Crystal, Symmetry, System, Functional, Remark, Result
H-covered Si(100)-(2×1) at 1 ML (one H per dimer atom), -, "reaction Si-H* + SbCl3 → Si-SbCl2* + HCl (ligand exchange on a hydrogen-ended surface), 1.18 nm² cell", transition-state theory on r2SCAN+rVV10, not checked against measurements; a lower path may exist, "log10 of the gas-surface reaction rate in s⁻¹ per free site at a reactant gas pressure of 1 Torr and 100 °C -17.6; log10 of the gas-surface reaction rate in s⁻¹ per free site at a reactant gas pressure of 1 Torr and 200 °C -13.5; log10 of the gas-surface reaction rate in s⁻¹ per free site at a reactant gas pressure of 1 Torr and 300 °C -10.8; log10 of the gas-surface reaction rate in s⁻¹ per free site at a reactant gas pressure of 1 Torr and 400 °C -8.9; log₁₀ of the first-order rate constant for reaction from the adsorbed state, in s⁻¹, at 100 °C -10.8; log₁₀ of the first-order rate constant for reaction from the adsorbed state, in s⁻¹, at 200 °C -5.8"
isolated Co adatom on Al(111) with 25% Mg in the top layer, -, -, transition-state theory on RPBE with r2SCAN+rVV10's prefactor, "not checked against measurements; the adatom is metastable, as it's lower once it enters or rearranges the surface; functionals disagree on its spin; the added element's arrangement is assumed; the prefactor is assumed, and may be tenfold off; only a scale, as the barrier is under 3 kT", exchange rate per path with a surface atom at 25 °C 2.8e+12 s⁻¹; exchange rate per path with a surface atom at 100 °C 3.1e+12 s⁻¹; exchange rate per path with a surface atom at 250 °C 3.4e+12 s⁻¹; exchange rate per path with a surface atom at 400 °C 3.7e+12 s⁻¹
"Mg- and Mo-codoped o-ZrO2 (Pca2₁), Mg at 6.25% and Mo at 6.25% of the cation sublattice", -, "stress-free, one quasi-random Zr28Mg2Mo2O64 cell, single domain, axis 1 the long one and 3 along the polarization as counted from fluorite", DFT (r2SCAN), not checked against measurements, e33 -2.15 C/m2; e31 -3.54 C/m2; e32 -2.54 C/m2; e15 -0.47 C/m2; e24 0.72 C/m2
Ru(0001)-(1×1)-H with H in all fcc hollows, -, "surface Ru atom (bonded to 3 H and 9 Ru, and to N of the adsorbate; 0.1 Å above the adsorbate-free surface's top heavy atom) beside intact adsorbed MeNH2, coverage 0.99 per nm²", r2SCAN+rVV10, -, shortest Ru–H bond 1.93 Å; length of the longest ruthenium–hydrogen bond 2.00 Å; minimum Ru–Ru bond length 2.69 Å; longest Ru-Ru bond distance 2.72 Å; length of the Ru-N bond to the adsorbed species 2.39 Å
first intermediate in the aqueous cleavage of the Si-Si bond of SiH2(NH2)-SiH3 (a cluster model of silicon-rich nitride) by water, -, "3 further explicit waters, in pure water, associative path; at this point: adduct", ωB97M-V/SMD//B3LYP-D4, -, Si–Si(leaving group) Wiberg bond index 0.97; IAO charge on the central Si atom 0.82 e; intrinsic atomic orbital (IAO) charge of the departing silicon 0.34 e; Si–O Wiberg index for the newly created bond 0.55
α-quartz silicon dioxide, #154, "complex formed by P on the Si site and Zr on the Si site, charge 0, spin 1/2, about C1 symmetry, nucleus: O with 1 Si at 1.63 Å and 1 P at 1.64 Å, 1.64 Å from the atom with the most spin", r2SCAN on HSE06 geometries, this charge is never the stable one; in a test radical the isotropic part was over 25% off the all-electron value, Fermi contact hyperfine coupling a_iso of ¹⁷O -170 MHz; ¹⁷O anisotropic HFCC A_aniso (A∥ = A_iso + 2A_aniso) -22.4 MHz
"antipolar o-Hf0.5Zr0.5O2 (211) film (Pbca, freestanding, 5 cation layers thick)", -, "indexed on a 10.0 × 5.2 × 5.1 Å cell, Hf and Zr in alternate planes, with 4 × (O replaced by NH) on each face per 90 Å² cell", r2SCAN+rVV10, not checked against measurements; sensitive to the arrangement of H, "absolute difference in E_vac between the top and bottom surfaces 0.04 eV; ionization energy shift with respect to the bare film (referenced to the bulk band edge, average of both faces) -0.92 eV"
beta-silicon nitride, -, "complex formed by Al on the Si site and a missing N atom, on the N site with 3 Si neighbours at a mean 1.73 Å, net spin 0 μB at charge 0 and 1 μB at charge -1", HISS, -, "mass-weighted displacement ΔQ between charge states 0 and -1 2.74 amu^½ Å; largest atom displacement on changing charge state, 0/-1 0.36 Å"
amorphous oxide with a metal composition of In:Ga:Zn = 1:2:1, -, "Ga atom (bonded to 4 O at 1.82 to 1.89 Å) (the highest in coupling of 3 such), defect-free, quenched sample 6", DFT (r2SCAN), such values missed their lab check; a learned potential made the glass, nuclear quadrupole coupling constant C_Q of ⁷¹Ga 24.2 MHz; electric-field-gradient (EFG) asymmetry η 0.29
Hf0.5Zr0.5O2 (Pca2₁) doped with Sn at 6.25% of the cation sublattice, -, "(111) film at 0% biaxial strain, one quasi-random Hf15Zr15Sn2O64 cell, uniform polarization reversal with oxygen crossing the cation planes, through Pbcm", HSE06 on r2SCAN+rVV10 geometries, -, calculated electronic band gap (at the transition state) 5.4 eV
amorphous In-Ga oxide (In:Ga = 3:1), -, "O atom (bonded to 2 Ga at 1.81 to 1.85 Å), defect-free, quenched sample 6", DFT (r2SCAN), such values missed their lab check; a learned potential made the glass, ¹⁷O quadrupole coupling constant (C_Q) -4.08 MHz; electric-field-gradient (EFG) asymmetry η 0.82
LiF(100) surface, -, "ligand transfer F* + Hacac → acac* + HF, which hands acac to a top Li atom (originally bonded to 5 F), 1.18 nm² cell", ωB97M-V//r2SCAN+rVV10, not checked against measurements; other bonds change too, "energy change from the separated reactants to the products as adsorbed, desorption not included 1.30 eV"
chlorine interstitial (Cl_i) in amorphous In-Zn oxide with In:Zn = 2:1, -, "mean over sites, Fermi level at the conduction band minimum, against ½Cl2", HSE06 (relaxed in HSE06), a learned potential made the glass; not checked against measurements, charged-state formation energy (q = -1) -0.51 eV
"elementary step SiCl2F2* → SiClF2* + Cl* on the Si-terminated ZrSi2(021) surface, axes c < a < b", -, -, harmonic transition-state theory on RPBE//rev-vdW-DF2, DFT didn't follow the whole path, "lg(k_rev/s⁻¹) at 300 °C, site-normalised, unit coverages -1.4; log10 of the probability of reaction per surface impingement from the gas at 300 °C -10.9"
bixbyite indium(III) oxide, #206, "complex formed by Mg on the In site and a F interstitial defect, charge -1, spin 1/2, on the In site with 6 O at a mean 2.18 Å, about C1 symmetry, nucleus: Mg with 6 O at 2.01 to 2.20 Å, part of the defect, 2.01 Å from the atom with the most spin", hybrid DFT (HSE06), "a lower, rearranged state exists", CQ(²⁵Mg) -7.81 MHz; EFG asymmetry (Vxx − Vyy)/Vzz 0.71; atomic spin population (Voronoi partitioning) -0.004 electrons; net s-electron spin within the atom's projector augmented-wave sphere -0.001 electrons; p-orbital spin population in the atom's PAW sphere -0.002 electrons
reaction NiCl2* + Al* → AlCl* + NiCl* on Al-terminated NiAl(100), -, -, optB88-vdW//rev-vdW-DF2, "the same calculation in rev-vdW-DF2 missed its lab check; the saddle is only one stage's, and another may be higher; DFT didn't follow the whole path", activation barrier from reactants adsorbed at infinite separation 0.73 eV
Ba(C2H3O2)(H2O)8+ = Ba(C2H3O2)(OH)(H2O)4 + 3 H2O + H+ (aqueous), -, "ligand, in any protonation state: acetate", r2SCAN-D4/SMD//B3LYP-D4 with no outer waters and a literature proton hydration energy, the same calculation in ωB97M-V/SMD missed its lab check; the method's mean absolute error on like measurements is 4.0 log units, "dissociation constant (pKa, 25 °C) 17.3"
bare monoclinic HfO2(-111), -, "surface Hf atom (bonded to 6 O, and to C of the adsorbate; 1.4 Å below the adsorbate-free surface's top heavy atom) beside intact adsorbed Pt(MeCp)Me3, coverage 0.76 per nm²", r2SCAN ΔSCF on r2SCAN+rVV10 geometries, "its lab check passed, but had no case like this; less sure for a transition metal in a compound", Hf 4f7/2 binding energy shift relative to the substrate peak 0.08 eV; initial-state component of the Hf 4f7/2 binding energy shift with respect to the substrate line 0.10 eV; ΔBE_final(Hf 4f7/2) vs. substrate peak -0.02 eV
gaseous TaF5(SMe2), -, name: (dimethyl sulfide)pentafluorotantalum, G0W0@ωB97X-D3(BJ)//ωB97X-D3(BJ), not checked against measurements, "ionization energy of occupied level 1, counted from the highest, degenerate levels grouped 10.9 eV; ionization energy of occupied level 2, counted from the highest, degenerate levels grouped 12.8 eV; ionization energy of occupied level 3, counted from the highest, degenerate levels grouped 14.0 eV; ionization energy of occupied level 4, counted from the highest, degenerate levels grouped 14.1 eV; ionization energy of occupied level 5, counted from the highest, degenerate levels grouped 14.7 eV; ionization energy of occupied level 6, counted from the highest, degenerate levels grouped 15.2 eV"
an extra O atom in amorphous Ru50Ti50, -, "mean over cells, without zero-point energy", RPBE on rescaled r2SCAN geometries, not checked against measurements; a learned potential made the glass, "solution energy per atom at the energetically most favourable site, relative to spin-triplet O2(g) -3.69 eV"
"near-interface V_O, SiO2 on the polar faces of Al0.25Ga0.75N", -, "1.4 Å into the amorphous SiO2 from interface 1, the metal face, (0001), of Al0.25Ga0.75N against SiO2, at a site bonded to 1 Ga + 2 Si", TASK, one site in one model; a metastable level in HSE06; includes a wider rearrangement of the stack; the carrier is trapped on other atoms nearby; not converged with the cell's size; the same calculation in HSE06 missed its lab check, thermodynamic charge-state transition energy (+2/+1) from the valence band top of Al0.25Ga0.75N 2.24 eV; thermodynamic charge-state transition energy (+1/0) from the valence band top of Al0.25Ga0.75N 2.58 eV
4H-SiC, P63mc, "P on C's site next to a vacancy of C, on the hexagonal site of C and the quasi-cubic site of C, net spin 1 μB at charge +2 and 0 μB at charge +1, in a metastable form at charge +2", DFT (r2SCAN), -, "mass-weighted displacement ΔQ between charge states +2 and +1 1.64 amu^½ Å; largest atom displacement on changing charge state, +2/+1 0.17 Å"
copper diffusion along the CSL heterointerface of Ru(0001) and Ti-terminated TiN(111), -, "matched at 16:13 surface cells, rotated by 13.9°, TiN strained by 0.3% and 0.3%", DFT (PBEsol), the same calculation in r2SCAN missed its lab check; an idealized interface, Em(Cu_Ru–V_Ru) along [2-1-10] 2.44 eV; Em(Cu_Ru–V_Ru) along [01-10] 2.44 eV
the reactant complex of the gas-phase insertion HfI4 + SiHCl → Hf(SiHClI)I3, -, singlet, r2SCAN-D4//ωB97X-D3(BJ), not checked against measurements, enthalpy at 298 K with respect to the infinitely separated reactants -83.8 kJ mol⁻¹
amorphous In-Ta oxide (In:Ta = 5:1), -, -, DFT (r2SCAN), a learned potential made the glass; not checked against measurements, mean effective mass of electrons 0.281 m_0; high-frequency relative permittivity (ε∞) 4.49; density 7.25 g/cm³
zero-bias MIM junction of FE Hf0.5Zr0.5O2(001) (Pca2_1) with Mo(110) on both sides, -, "8 cation planes thick, ordered alloy, bcc Mo strained to fit the film, abrupt single-domain model, polarization counted from cubic fluorite, with 1/2 N added for each outermost cation at its top interface, at the top electrode", PBEsol on r2SCAN+rVV10 geometries, the same calculation in r2SCAN+rVV10 missed its lab check; includes any change in the interface's bonding, change in electron Schottky barrier height on polarization reversal (P away from minus toward the electrode) -0.27 eV
the reaction AlH(CH3)2* → Al(CH3)2* + H* on Al-terminated RuAl(100) precovered with 3.1 (Cp) per nm², -, 1.61 nm² cell, harmonic transition-state theory on RPBE//rev-vdW-DF2, an adsorbed state may be short-lived, "log10 of the forward rate constant in s⁻¹ at 200 °C 0.4; log10 of the forward rate constant in s⁻¹ at 300 °C 2.4; log10 of the forward rate constant in s⁻¹ at 400 °C 3.8; lg(k_rev/s⁻¹) at 300 °C, site-normalised, unit coverages 1.2"
gaseous Si(NMe2)3(OiPr), -, name: tris(dimethylamino)(isopropoxy)silane, G0W0@ωB97X-D3(BJ)//ωB97X-D3(BJ), -, "ionization energy of occupied level 7, counted from the highest, degenerate levels grouped 13.1 eV; ionization energy of occupied level 8, counted from the highest, degenerate levels grouped 13.2 eV; ionization energy of occupied level 9, counted from the highest, degenerate levels grouped 13.7 eV; ionization energy of occupied level 10, counted from the highest, degenerate levels grouped 13.7 eV; ionization energy of occupied level 11, counted from the highest, degenerate levels grouped 14.7 eV; ionization energy of occupied level 12, counted from the highest, degenerate levels grouped 15.1 eV"
Al3Zr4, #191, "randomly located zirconium vacancy defects (V_Zr), 6.2 per 100 lattice sites, or 11% of the Zr sites, begun with parallel moments", DFT (PBEsol), many defects may have changed form on relaxing; relaxed without spin, "r.m.s. atomic displacement √⟨u²⟩ relative to the lattice sites 0.28 Å; maximum principal strain of any cell against the equal-volume ideal crystal, uncertainty up to 2 percentage points 2.2 %"
hexagonal lanthana, #164, "complex formed by Hf on the La site and a missing La atom, charge -3, spin 1/2, about C1 symmetry", r2SCAN on HSE06 geometries, not fully relaxed; probably depends on the cell's size, total hafnium spin population 0.01 electrons; total lanthanum spin population 0.53 electrons; total oxygen spin population 0.45 electrons
slab of Pca2_1 Hf0.5Zr0.5O2(111) in contact on both sides with the (111) surface of short-circuited iridium electrodes, -, "6 cation planes thick, ordered alloy, fcc Ir strained to fit the film, abrupt single-domain model, polarization counted from cubic fluorite, polarized from bottom to top, with one O vacancy just under cation plane 3 from the bottom (by its place in the cubic fluorite), on a site that is threefold in the bulk, one per 45 Å², neutral cell, planes counted from the interface that the polarization points away from", r2SCAN+rVV10, not checked against measurements, layer-resolved out-of-plane cation–anion polar shift (cation layer 1) -0.08 Å; layer-resolved out-of-plane cation–anion polar shift (cation layer 2) -0.05 Å; layer-resolved out-of-plane cation–anion polar shift (cation layer 3) 0.21 Å; layer-resolved out-of-plane cation–anion polar shift (cation layer 4) 0.23 Å; layer-resolved out-of-plane cation–anion polar shift (cation layer 5) 0.23 Å; layer-resolved out-of-plane cation–anion polar shift (cation layer 6) 0.31 Å
BAs (F-43m) with Ge replacing 1.56% of the As atoms (5.7×10²⁰ cm⁻³), -, "periodic array of neutral dopants, at the undoped r2SCAN lattice, no spin-orbit coupling", TASK on r2SCAN geometries, the same calculation in HSE06 missed its lab check, "calculated Eg(doped) − Eg(undoped), taken between host-like band edges -0.056 eV"